DFT results

crystal  space group  system  method  remark  equilibrium activation energy Q for diffusion via Pd vacancies in the Pd-rich limit, measured from its lowest-energy site [eV]  equilibrium activation energy Q for diffusion via Pd vacancies in the Si-rich limit, measured from its lowest-energy site [eV]
hexagonal Pd2 Si1  P-62m, hexagonal  Hf impurity, chemical potentials bounded by the elemental phases or spontaneous vacancy formation, competing compounds not considered  PBEsol on r2SCAN geometries  the same calculation in r2SCAN missed its lab check; this route is in doubt  4.75  2.04